Formula	Space group	Case	Theory	Adsorption energy of whole H2S in r2SCAN [eV]
orthorhombic La-Pd-Zn compound La₃Pd₃Zn₈ (001)	Immm	-	r²SCAN	-0.65
hexagonal Sc-Ni-Ru compound Sc₂Ni₃Ru (101̄0)	P6₃/mmc	-	r²SCAN	-0.97
Ti3Pd	Pm-3n	(211) surface	r²SCAN	-1.10
Sc2PtSi	Amm2	(001) surface	r²SCAN	-0.62